Simulation summary

Compound, Space group, System, Functional, Ir isomer shift relative to Ir metal [mm/s]
Ti3NiIr2Al3, P-62m, 193Ir Mössbauer spectrum, r2SCAN meta-GGA, 1.48
tetragonal CaIr4Si2, P42/mnm, Mössbauer signal from 193Ir nuclei, r2SCAN meta-GGA, -0.07
orthorhombic Mg2RhIrO8, Cmmm, Mössbauer signal from 193Ir nuclei, r2SCAN meta-GGA, 1.52
WFe2Ir, P4/mmm, 193Ir Mössbauer spectrum, r2SCAN meta-GGA, 1.28
Y3Ir2Sn3, Cmcm, 193Ir Mössbauer spectrum, r2SCAN meta-GGA, 0.24
orthorhombic Y2NiIrIn4, Amm2, Mössbauer signal from 193Ir nuclei, r2SCAN meta-GGA, 0.01
orthorhombic Rh3IrAl4, Pmmm, Mössbauer signal from 193Ir nuclei, r2SCAN meta-GGA, -0.45
tetragonal TaMnIrZn, I-4m2, Mössbauer signal from 193Ir nuclei, r2SCAN meta-GGA, 0.99